First-principles data

hydroxylated anatase TiO2(001) with 4.7 terminal OH/nm², reaction O-H* + Ta(NMe2)5 → O-Ta(NMe2)4* + HNMe2 (first ligand exchange), 1.28 nm² cell
functional: RPBE//r²SCAN+rVV10
remark: r2SCAN+rVV10 missed its lab check on barriers; no saddle was found; the barrier from the intact adsorbed state is unknown
overall activation energy, largest rise from any state to a later one, with desorption included: 0.43 eV

α-Al2O3(0001) slab with a fluorinated surface holding 10.2 F per nm², ligand transfer F* + AlCl2(CH3) → Cl* + AlFCl(CH3), which hands Cl to a top Al atom (originally bonded to 2 O and 2 F), 1.37 nm² cell
functional: r²SCAN+rVV10
remark: this method missed its lab check on barriers; a higher saddle may lie on the way; a lower path may exist; a more strongly bound state lies off this path; the starting site has a lower form
overall energy barrier, desorption included (largest energy rise from any state to any later state): 1.64 eV

α-AlF3 (11-20), ligand transfer F* + HI → I* + HF, which hands I to a top Al atom (originally bonded to 5 F), 1.39 nm² cell
functional: rev-vdW-DF2//r²SCAN+rVV10
remark: r2SCAN+rVV10 missed its lab check on barriers; a more strongly bound state lies off this path
overall energy barrier, desorption included (largest energy rise from any state to any later state): 0.91 eV

Ge(111), with one H on each top Ge atom, etch step (*Ge)GeF3 + HF(g) + HF(g) → *GeH + GeF4(g) + HF(g) (HF breaking the last Ge-Ge back bond, with a second HF as the proton's relay; once the site has reacted with 2 HF), 1.25 nm² cell
functional: r²SCAN+rVV10
remark: this method missed its lab check on barriers; a better way to the gas may need less; other bonds change too; the product probably lies well above its usual form
overall activation energy (maximum energy rise from any state to any later state, desorption included): 2.29 eV